Ba2 In1 Te4 (P2$_{1}$/m) | PET-OMat-S (machine-learned potential) | E$_{f}$: -1.14 eV atom⁻¹
Mo2SSe3, Cl substituting for Se (site 2 of 3) in a sheet, 1 in 18 | DFT (r2SCAN) | lattice parameter a: 3.291 Å | b-axis length: 5.701 Å | thickness between the outermost atoms: 3.355 Å | ⟨d$_{NN}$⟩ (dopant site, 3-fold coordination): 2.484 Å | per-atom area change ΔA/A$_{0}$: 0.486 %
Hf2 Se3 Ta1 Te3 (P1) | r2SCAN+D3(BJ) | density of states within about 0.4 eV of the Fermi energy: 0.371 states/eV per atom
Ga1 Mn2 Zn5 (Pbam), neutral zinc vacancy (site 3 of 3), 32-atom cell, from the pure elements | r2SCAN+rVV10 | formation energy: 1.25 eV
Ti8CoIr7Rh8 (P2) | hybrid DFT (HSE06) | density of states within about 0.4 eV of the Fermi energy: 0.443 states/eV per atom
Co2 Cu1 Pt2 (Imm2), (010) surface plane, 7.2 Å film | GAM | density of states within about 0.2 eV of the Fermi energy: 1.090 states/eV per atom | degree of spin polarisation around E$_{F}$: -70.84 % | highest spin magnetic moment among all atomic sites: 2.072 Bohr magnetons
ordered Ir$_{4}$CuAl$_{2.5}$Ga$_{0.5}$ (Amm2) | r2SCAN+SOC (remark: doubtful: it includes the strain energy of another functional's geometry) | energy relative to the composition-weighted average of Ir$_{4}$CuGa$_{3}$ and Ir$_{4}$CuAl$_{3}$ in their I4/mmm forms: 2.753 meV/atom
Ba1 N3 W1 (C2/m) | DFT (r2SCAN) | calculated band-gap energy: 1.41 eV